Simulation summary

We ran HSE06-D3(BJ) on r²SCAN+rVV10 geometries on a bilayer of WSSe (S-W-Se from the bottom) on WSSe (Se-W-S from the bottom) in AbA AbA stacking (P_⊥ = 2 GPa, sites bottom → top, anions uppercase) (remark: not checked against measurements; sensitive to the layer spacing, which this method didn't relax) and found that its energy (enthalpy) relative to AbA BcB stacking is 200.79 meV per unit cell. When a bilayer of MoSSe (S-Mo-Se from the bottom) on MoSSe (Se-Mo-S from the bottom) in AbA AbA stacking (P_⊥ = 2 GPa, sites bottom → top, anions uppercase) is calculated with rev-vdW-DF2 (remark: not checked against measurements; sensitive to the choice of valence shells), the energy (enthalpy) relative to AbA BcB stacking is 148.28 meV per unit cell and the interlayer spacing between the facing atomic planes is 3.390 Å.